At the DFT-PBEsol level, MgIn2S3 (P-3m1) (keeping the MgY2S3 lattice) shows an average distance from each atom to its closest neighbor of 2.659 Å and an In-site bond length averaged over the 6 nearest neighbours of 2.745 Å.
According to DFT (r2SCAN), VCr5RhNi (Pmm2) (remark: doubtful) has a ΔEf of 0.17 eV/atom.